DFT results

When monoclinic Ca₃Al₂As₄ in C2/c is calculated with r²SCAN, the band-gap shift per unit pressure is -44.1 meV/GPa, the calculated volume deformation potential of the band gap aV is 2.37 eV, the calculated dE_g^dir/d ln V is 2.37 eV and the K is 53.7 GPa.
When monoclinic Rb₂TiSi₆O₁₅ in Cc is calculated with r²SCAN, the band-gap shift per unit pressure is 73.6 meV/GPa, the calculated volume deformation potential of the band gap aV is -2.94 eV, the calculated dE_g^dir/d ln V is -2.94 eV and the K is 40.0 GPa.
When orthorhombic In₂SnTeO₈ in Cmmm is calculated with r²SCAN, the band-gap shift per unit pressure is 47.7 meV/GPa, the calculated volume deformation potential of the band gap aV is -8.23 eV, the calculated dE_g^dir/d ln V is -8.23 eV and the K is 172 GPa.
When monoclinic CaBiO₃ in P2₁/c is calculated with r²SCAN, the band-gap shift per unit pressure is 1.5 meV/GPa, the calculated volume deformation potential of the band gap aV is -0.18 eV, the calculated dE_g^dir/d ln V is -0.69 eV and the K is 123 GPa.